DFT results

At the HSE03 level, tetragonal WCoPt2 (#139) shows a magnetic moment of 0.64 μB/atom.

At the AM05 level, rhombohedral NiPtO3(11-20) surface (#148) (5.1 Å thin film) (remark: not the ground state) shows a magnetic moment of 0.25 μB/atom.

According to rev-vdW-DF2, a sheet of SnTaVS6 (Cm) (1 layer) has a magnetic moment of 0.13 μB/atom.

At the vdW-DF level, tetragonal Mn2CrCGe (#140) shows a magnetic moment of 0.75 μB/atom.